Computed values

Y-Ru-Ir-Al compound Y₂RuIrAl (Imm2, #44)
functional: r2SCAN
formation enthalpy: -0.77 eV/atom

Sc(NH₃)Cl₃ (P-1, #2)
functional: r2SCAN+rVV10
E_hull: 0.0 meV per atom
E_coh: 4.01 eV/atom
density: 2.11 g/cm3

magnesium cadmium oxide (MgCd₄O₅) (I4/mmm, #139)
functional: r2SCAN
electric field gradient (EFG) Vzz at magnesium nuclei: -1.46 ×10²¹ V/m²
ηQ(Mg): 0.00
abs(CQ) for Mg: 7.00 MHz
max. NQR freq. (Mg): 2.10 MHz

Cu₄MnCl₆F (F-43m, #216)
functional: r2SCAN+U
average volume of copper atoms by Bader partitioning: 14.2 Å3
average volume of manganese atoms by Bader partitioning: 11.0 Å3
average volume of chlorine atoms by Bader partitioning: 27.7 Å3
average volume of fluorine atoms by Bader partitioning: 13.4 Å3